DFT results

HSE06 gives the complex formed by H at an interstitial site and N on the B site in h-BN (at the measured lattice, charge 0, spin 1/2, about Cs symmetry, nucleus: B with 3 N at 1.43 to 1.44 Å, 2.44 Å from the atom with the most spin, mean of 2 alike) (remark: in a test radical the isotropic part was over 25% off the all-electron value) a boron-11 hyperfine tensor eigenvalue closest to zero of 9.08 MHz, a middle ¹¹B hyperfine tensor eigenvalue (ordered by magnitude) of 10.2 MHz, a ¹¹B hyperfine tensor eigenvalue of largest magnitude of 17.8 MHz and a core polarisation term of the ¹¹B isotropic HFCC of -1.54 MHz.